{"compound": "VGeAs", "space_group": "I4mm", "method": "HSEsol", "calculated band gap [eV]": 0.00}
{"compound": "ordered Mg₀.₈Zn₀.₂Te", "space_group": "R3m", "method": "r2SCAN", "calculated band gap [eV]": 2.09}
{"compound": "ordered Ga₀.₂In₀.₈As", "space_group": "Cm", "method": "HSE06", "calculated band gap [eV]": 0.44, "experimental value": "Ga0.2In0.8As (alloy, F-43m): band gap 0.51 eV (film, 300 K, direct; epitaxial single crystal on (100) GaAs, n = 1e17-1e18 cm-3, electroreflectance)"}
{"compound": "ordered ZrS₀.₅Se₀.₅Te", "space_group": "P3m1", "system": "-1% uniaxial strain parallel to [112̄0]", "method": "vdW-DF-cx", "calculated band gap [eV]": 0.00}
{"compound": "Co₂Ir", "space_group": "P6̄m2", "method": "PBEsol", "remark": "not the ground state", "calculated band gap [eV]": 0.00}
{"compound": "InBiTa2O8", "space_group": "P-1", "system": "+1.6% biaxial strain in the (001) plane", "method": "r2SCAN+SOC", "calculated band gap [eV]": 3.42}
{"compound": "AgInGeTe₄", "space_group": "I4̄", "method": "LDA", "calculated band gap [eV]": 0.47}
{"compound": "Bi₂SbS", "space_group": "R3̄m", "method": "HSE06", "calculated band gap [eV]": 0.00}